DFT results

formula	space group	theory	result
Pd₅Cu₆Au	Immm	r2SCAN	interband ε2 (0.5 eV) 17; interband ε2 (0.75 eV) 23; interband ε2 (1 eV) 29; interband ε2 (1.25 eV) 33; interband ε2 (1.5 eV) 30; interband ε2 (2 eV) 17
Sr₂ScGaO₅	Cmc2₁	r2SCAN	calculated band gap 3.88 eV
PaRu3H	Pm-3m	r2SCAN	nearest neighbours (Ru–H) 2.03 Å; nearest neighbours (Pa–Ru) 2.87 Å
MgPSeS₂	C2/m	r2SCAN+rVV10 shifted to the HSE06 gap	refractive index at 589 nm (nearly perpendicular to the ab plane) 2.23; refractive index at 589 nm (along b) 2.53; refractive index at 589 nm (at 4° from a) 2.57